Relaxed structures from a DFT study of Cu(dmap)2 adsorbed on Al-terminated θ-CuAl2(001) precovered with 1.1 dmap per nm²

They can include metastable forms and reference structures, such as a clean host or a free molecule. Learned potentials proposed many of the starting structures, and made any amorphous part.

A slab (Al80C20Cu31H48N4O4), relaxed in rev-vdW-DF2 with the first 60 atoms held:
187
Lattice="13.5152 0 0 0 13.5152 0 0 0 25" pbc="T T F"
Al 2.275 0.068 6
Al 5.474 0.428 6
Al 13.447 2.275 6
Al 3.131 2.635 6
Al 7.681 2.771 6
Al 10.88 3.131 6
Al 5.338 4.978 6
Al 8.537 5.338 6
Al 13.087 5.474 6
Al 2.771 5.834 6
Al 10.744 7.681 6
Al 0.428 8.041 6
Al 4.978 8.177 6
Al 8.177 8.537 6
Al 2.635 10.384 6
Al 5.834 10.744 6
Al 10.384 10.88 6
Al 0.068 11.24 6
Al 8.041 13.087 6
Al 11.24 13.447 6
Cu 0 0 7.218
Cu 9.461 1.352 7.218
Cu 5.406 2.703 7.218
Cu 1.352 4.055 7.218
Cu 10.812 5.406 7.218
Cu 6.758 6.758 7.218
Cu 2.703 8.109 7.218
Cu 12.164 9.461 7.218
Cu 8.109 10.812 7.218
Cu 4.055 12.164 7.218
Al 3.987 0.924 8.435
Al 7.186 1.284 8.435
Al 11.736 1.419 8.435
Al 1.419 1.779 8.435
Al 9.393 3.627 8.435
Al 12.591 3.987 8.435
Al 3.627 4.122 8.435
Al 6.826 4.482 8.435
Al 1.284 6.33 8.435
Al 4.482 6.69 8.435
Al 9.033 6.826 8.435
Al 12.232 7.186 8.435
Al 6.69 9.033 8.435
Al 9.889 9.393 8.435
Al 0.924 9.529 8.435
Al 4.122 9.889 8.435
Al 12.096 11.736 8.435
Al 1.779 12.096 8.435
Al 6.33 12.232 8.435
Al 9.529 12.591 8.435
Cu 0 0 9.653
Cu 9.461 1.352 9.653
Cu 5.406 2.703 9.653
Cu 1.352 4.055 9.653
Cu 10.812 5.406 9.653
Cu 6.758 6.758 9.653
Cu 2.703 8.109 9.653
Cu 12.164 9.461 9.653
Cu 8.109 10.812 9.653
Cu 4.055 12.164 9.653
Al 2.812 5.788 10.742
Al 10.689 7.687 10.726
Al 8.197 8.514 10.744
Al 2.583 10.422 10.714
Al 2.296 0.102 10.769
Al 5.528 0.424 10.789
Al 13.402 2.285 10.773
Al 3.132 2.67 10.817
Al 7.693 2.757 10.787
Al 10.866 3.085 10.84
Al 5.33 4.95 10.791
Al 8.515 5.29 10.761
Al 0.417 7.992 10.819
Al 5 8.246 10.797
Al 10.39 10.895 10.811
Al 0.072 11.245 10.79
Al 8.03 13.1 10.793
Al 11.237 13.45 10.81
Al 13.096 5.425 10.876
Al 5.862 10.772 10.878
Cu 9.502 1.359 12.145
Cu 5.363 2.721 12.138
Cu 10.777 5.28 12.074
Cu 6.714 6.733 12.11
Cu 12.182 9.423 12.126
Cu 8.103 10.787 12.129
Cu 4.155 12.161 12.138
Cu 13.487 13.478 12.11
Cu 1.375 4.055 12.199
Cu 2.692 8.068 12.15
Al 7.008 4.397 12.93
Al 4.41 6.472 12.861
Al 3.954 0.888 12.995
Al 7.188 1.268 13.047
Al 1.424 1.694 12.981
Al 1.246 6.333 13.021
Al 12.109 7.149 12.953
Al 6.76 8.967 13.037
Al 9.849 9.253 13.02
Al 1.006 9.728 12.966
Al 4.039 9.903 12.962
Al 12.027 11.695 13.037
Al 9.553 12.567 13.013
Al 12.533 3.661 13.078
Al 8.968 6.742 13.12
Al 1.866 12.186 13.123
Al 6.457 12.28 13.244
Al 11.677 1.108 13.391
Al 9.409 3.497 13.392
Al 3.461 3.605 13.517
O 4.183 5.255 14.287
O 13.403 6.8 14.339
O 5.354 9.477 14.267
Cu 10.866 5.475 14.414
O 9.693 3.561 15.193
H 13.511 8.706 15.15
H 9.372 1.546 15.408
H 5.968 6.964 15.436
H 7.846 10.081 15.427
C 13.36 7.657 15.497
H 11.303 8.302 15.486
H 0.205 1.46 15.583
H 6.677 5.349 15.587
H 8.695 11.607 15.617
N 6.604 11.806 15.605
H 0.017 13.206 15.637
N 11.733 0.797 15.741
N 3.261 3.248 15.738
H 1.925 4.889 15.735
C 4.501 5.376 15.684
C 5.267 9.665 15.693
H 4.515 11.686 15.662
H 2.473 1.288 15.805
H 1.157 3.302 15.752
H 3.099 9.668 15.808
H 7.55 0.158 15.869
H 4.237 1.395 15.914
H 11.882 2.867 15.931
H 5.331 3.411 15.948
H 1.924 7.36 15.886
H 3.853 8.061 15.902
H 11.367 12.237 15.878
H 5.786 0.19 16.009
C 9.781 2.399 15.995
C 5.864 5.999 15.951
C 7.814 11.044 15.954
C 13.162 0.639 16.055
C 11.951 7.668 16.117
H 6.103 9.1 16.142
C 5.379 11.133 16.073
H 9.936 13.259 16.117
C 3.3 1.865 16.238
C 1.998 3.881 16.158
H 3.72 6.004 16.155
H 9.379 7.388 16.195
C 3.956 9.106 16.216
C 11.248 2.064 16.34
C 4.435 3.973 16.264
N 11.233 6.375 16.263
C 6.682 13.123 16.256
C 11.008 13.173 16.328
C 0.984 7.348 16.453
H 12.842 5.061 16.657
C 9.899 6.664 16.839
H 7.877 2.798 16.936
H 9.315 5.734 16.869
H 5.989 6.159 17.036
H 0.886 6.38 16.956
H 7.875 10.877 17.05
H 12.028 8.155 17.114
H 13.326 0.656 17.152
C 8.911 2.571 17.24
C 11.941 5.439 17.153
H 1.045 8.133 17.224
H 5.327 11.191 17.183
H 3.24 1.855 17.344
H 1.931 3.927 17.264
H 3.919 9.152 17.316
H 11.405 2.01 17.44
H 4.409 4.012 17.372
H 11.279 4.591 17.365
H 6.762 13.009 17.357
H 11.164 13.15 17.427
H 8.909 1.658 17.858
H 9.277 3.405 17.862
H 9.999 7.081 17.862
H 12.214 5.929 18.11
